* NaGaOS (Cmc21): r2SCAN+rVV10 magnetic moment per atom 0.0 Bohr magnetons per atom
* Al₃Ni₂La (P6/mmm): r2SCAN elastic shear modulus 64 GPa, modulus of elasticity 161 GPa
* ordered ScSiTe₁.₅S₁.₅ (P1): r2SCAN+rVV10 magnetic moment per atom 0.0 Bohr magnetons per atom
* RbScHf3N5 (R3m): r2SCAN E_form -1.8 eV atom⁻¹
* Ta₅GeB₂ (I4/mcm): r2SCAN theoretical band gap 0.0 eV
* purple plague (Al₂Au) (Fm3̄m): r2SCAN bulk modulus B 119 GPa
* W₃Se₅S (Cmc2₁): HSE06 theoretical lowest direct bandgap 1.78 eV, theoretical energy gap including spin-orbit interaction 1.58 eV
* Ni8FeO9 (I4/mmm): r2SCAN+U theoretical density 6.67 g/cm3, decomposition energy (negative if stable) 22 meV per atom
* AlZnCu₂Pt₄ (P4/mmm), (112) surface: r2SCAN work function 5.1 eV
* InScMgS₄ (P4₁22), (210) surface: r2SCAN+rVV10 surface energy γ 0.7 J m⁻²
* Zr9Au4C6 (R-3m): r2SCAN atomic volume 16 Å³ per atom
* PdNiTi (P4/nmm), (001) surface, no spin: r2SCAN work function 4.5 eV
* ZnMg₂O₃ (C2/c): HSE06 theoretical lowest direct bandgap 4.92 eV
* Y₃CaLiGeS₄ (Cm), (100) surface: r2SCAN surface energy γ 0.7 J m⁻²
* NbTi₄N₅ (I4/m), compare: mixture: BEEF-vdW against the same mixture relaxed again formation energy from competing phases (BEEF-vdW) 33 meV per atom
* Al₂NbTi (Cmmm): r2SCAN mean E_vac for a set of vacancies 2.11 eV
* Al₂Pt₂Ca (I4/mmm): r2SCAN bulk modulus B 105 GPa
* NiBa₄Li (F4̄3m): r2SCAN theoretical density 3.99 g/cm3, E_coh 2.34 eV atom⁻¹, D(E_F) 0.54 per eV per atom
* Ti₂FeNiO₆ (P1), (11̄1) surface, on: cation: r2SCAN+U energy of adsorption of CO at a metal or metalloid ion site -0.66 eV
* WSb₂O₆ (P2₁/c): r2SCAN theoretical density 6.76 g/cm3, decomposition energy (negative if stable) -21 meV per atom, E_coh 5.18 eV atom⁻¹; vs measured: WSb2O6 (tungstibite, P21212): density = 6.9 g/cm³ (single crystal)
* Zn2SnSiP4 (I-4): a learned potential, on slabs that it relaxed and DFT didn't ⟨γ⟩_Wulff (MLIP-relaxed slabs, not DFT-relaxed) 1.09 J m⁻², Wulff area fraction of the main facet family from slabs relaxed with a machine-learning potential but not with DFT 43 %, flatness of the equilibrium crystal shape from slabs relaxed with a machine-learning potential rather than DFT 1, elongation of the Wulff construction from slabs optimized with a machine learning interatomic potential but not with DFT 1.05, sphericity Ψ of the Wulff construction from slabs optimized with a machine-learned interatomic potential and not with DFT 0.95
* AlCuPt₄ (C2/m): r2SCAN elastic shear modulus 76 GPa, modulus of elasticity 206 GPa
* Ir₃Y₄ (I4/mmm), (001) surface: r2SCAN work function 3.7 eV
* CdRaSiTe₄ (Ama2): r2SCAN+rVV10 atomic volume 37 Å³ per atom
* HfZrO4 (I41/a): r2SCAN theoretical density 8.25 g/cm3, decomposition energy (negative if stable) 38 meV per atom, E_coh 7.64 eV atom⁻¹
* HfAsS (P4/nmm), (001) surface: r2SCAN (remark: on (001), nearest to Hf and S) kinetic barrier to dissociative adsorption of H₂ gas with the r2SCAN meta-GGA 1.44 eV, transition-state (TS) energy for H₂ splitting at the r2SCAN level 1.44 eV, r²SCAN co-adsorption energy of adjacent H₂ fragments 1.19 eV
* Ga₁₀O₁₄S (C2/m): r2SCAN bulk modulus B 171 GPa
* Al₃Ir₄RbSb (P4/nmm): r2SCAN+rVV10 theoretical density 10.74 g/cm3, E_coh 5.81 eV atom⁻¹, D(E_F) 0.17 per eV per atom
* RhGa₃O₆ (P2₁/c): r2SCAN atomic volume 11 Å³ per atom
* AgPt₃ (Cmmm), (110) surface: RPA, on RPBE's structures adsorption energy of CO in the random phase approximation -1.58 eV
* Be₇Co₄Ta₃B (Fm3̄m), (111) surface, no spin: r2SCAN surface energy γ 3.1 J m⁻²
* NaTi9Ta4NS25 (P3): r2SCAN E_form -1.4 eV atom⁻¹